With DFT-PBEsol, we obtain for the (100) surface of Ge5Si (Imm2) (4.0 Å film, hydrogen-capped) a distance between the film's outermost nuclei other than H of 1.943 Å and a shortest distance between two atoms other than H of 2.383 Å.
With DFT-PBEsol, we obtain for tetragonal BaNi$_{2}$As$_{2}$(101) (film thickness 11.6 Å) a work function of 4.20 eV.